DFT results

We ran r2SCAN on InMo6S8 (R-3) and found that its r.m.s. velocity on the Fermi surface is 2.03 10⁵ m/s and its anisotropy ratio of the plasma frequency (max/min) is 1.36.
When Zr3Co (Cmcm) is calculated with r2SCAN, the r.m.s. velocity on the Fermi surface is 1.77 10⁵ m/s.
We ran r2SCAN on CsPt3Pb4 (R-3m) and found that its r.m.s. velocity on the Fermi surface is 4.89 10⁵ m/s and its plasma frequency anisotropy ωp,mid/ωp,min is 3.8.
We ran r2SCAN on NbFe2B4 (Immm) and found that its r.m.s. velocity on the Fermi surface is 3.20 10⁵ m/s.
We ran r2SCAN on ScIrSi (Pnma) and found that its r.m.s. velocity on the Fermi surface is 2.93 10⁵ m/s.
When ZrPdSi (Pnma) is calculated with r2SCAN, the r.m.s. velocity on the Fermi surface is 3.34 10⁵ m/s and the anisotropy ratio of the plasma frequency (max/min) is 1.31.
When Zr2NbSi (I-4) is calculated with r2SCAN, the r.m.s. velocity on the Fermi surface is 1.55 10⁵ m/s.
We ran r2SCAN on antiperovskite Mn3ZnN and found that its r.m.s. velocity on the Fermi surface is 2.15 10⁵ m/s.
We ran r2SCAN on ScFeGe (P-62m) and found that its r.m.s. velocity on the Fermi surface is 1.06 10⁵ m/s and its squared plasma energy (ħω_p)² of the majority spin channel less that of the minority channel is 0.0 eV².
We ran r2SCAN on 4Hb-tantalum disulphide (P63/mmc) and found that its r.m.s. velocity on the Fermi surface is 4.24 10⁵ m/s and its average plasma frequency parallel to the layers calculated with r2SCAN is 4.25 eV.
We ran r2SCAN on FeRu3 (P63/mmc) and found that its r.m.s. velocity on the Fermi surface is 4.59 10⁵ m/s.
We ran r2SCAN on Fe2N (diiron nitride) (P-3m1) and found that its r.m.s. velocity on the Fermi surface is 2.19 10⁵ m/s and its squared plasma energy (ħω_p)² of the majority spin channel less that of the minority channel is 0.0 eV².